The (001) surface of orthorhombic Ca2Si in Pnma was studied in DFT-r2SCAN, where its ionization energy equals 2.67 eV.

BaPbO4H4(0 0 1) in No. 3 was studied in r2SCAN+rVV10, where its ionization energy equals 4.32 eV.

Within r2SCAN+D4, HfLu2O4I2(0 0 1) in No. 139 is found to have an ionization energy of 6.07 eV.

The (001) surface of Cs2SnO2 in P-1 was studied in r2SCAN+rVV10, where its ionization energy equals 3.19 eV.

Ti2AlAgO6(0001) in No. 148 was studied in DFT-r2SCAN, where its ionization energy equals 4.79 eV.

CaBaSi(0 0 1) in No. 129 was studied in DFT-PBE, where its ionization energy equals 1.98 eV.

Within r2SCAN+rVV10, YbCs2I2Br2(2 0 1) in No. 65 is found to have an ionization energy of 1.95 eV.

Within r2SCAN+rVV10, half-Heusler BiPdLa(1 0 0) is found to have an ionization energy of 3.61 eV.

Within r2SCAN+rVV10, triclinic rubidium niobate(1 0 0) is found to have an ionization energy of 4.18 eV.

SnPdF8(1 0 0) in No. 12 was studied in rev-vdW-DF2, where its ionization energy equals 9.36 eV.

thorium diselenide(0 1 1) in No. 62 was studied in r2SCAN+rVV10, where its ionization energy equals 5.74 eV.

Within r2SCAN+rVV10, the (110) surface of BeCN2 in Cmc21 is found to have an ionization energy of 5.64 eV.

Within r2SCAN+rVV10, LaCsSe2(10-14) in No. 166 is found to have an ionization energy of 4.58 eV.

GaScTe3(0001) in No. 193 was studied in DFT-r2SCAN, where its ionization energy equals 5.39 eV.

Within r2SCAN+rVV10, the (10-1) surface of PbTi2SnO6 in C2/m is found to have an ionization energy of 5.53 eV.

Within rev-vdW-DF2, 2H-cadmium iodide(0001) is found to have an ionization energy of 6.44 eV.

AlZnAsSe(11-20) in No. 160 was studied in r2SCAN+rVV10, where its ionization energy equals 5.79 eV.

gallium oxide(0001) in No. 164 was studied in r2SCAN+rVV10, where its ionization energy equals 8.49 eV.

Within r2SCAN+rVV10, the (010) surface of SrSi2O5 in Pmn21 is found to have an ionization energy of 5.36 eV.

Pt2PbO6(0001) in No. 162 was studied in r2SCAN+rVV10, where its ionization energy equals 7.35 eV.

ZrSr2O4(0 1 0) in No. 64 was studied in r2SCAN+rVV10, where its ionization energy equals 4.39 eV.

indium oxybromide(0 0 1) in No. 59 was studied in r2SCAN+rVV10, where its ionization energy equals 7.54 eV.

Within r2SCAN+rVV10, CeLi2N2(0001) in No. 164 is found to have an ionization energy of 2.86 eV.

The (110) surface of PbSnTe2 in P4/nmm was studied in r2SCAN+rVV10, where its ionization energy equals 4.47 eV.

Within r2SCAN+rVV10, HfNF(0001) in No. 166 is found to have an ionization energy of 6.27 eV.

ZrAg2I6(0001) in No. 148 was studied in r2SCAN+rVV10, where its ionization energy equals 6.03 eV.

AgSrSF(1 0 2) in No. 129 was studied in DFT-r2SCAN, where its ionization energy equals 4.19 eV.

The (001) surface of PbFCl-type CaHCl in P4/nmm was studied in r2SCAN+rVV10, where its ionization energy equals 6.82 eV.

The (0001) surface of Cs2Pt in P63/mmc was studied in DFT-PBE, where its ionization energy equals 1.99 eV.

Within r2SCAN+rVV10, the (110) surface of SbO(PO4) in C2/c is found to have an ionization energy of 9.34 eV.

Within r2SCAN+rVV10, the (101) surface of MoN2 in I-42d is found to have an ionization energy of 7.79 eV.

Within r2SCAN+rVV10, Hf2N2S(01-11) in No. 164 is found to have an ionization energy of 5.46 eV.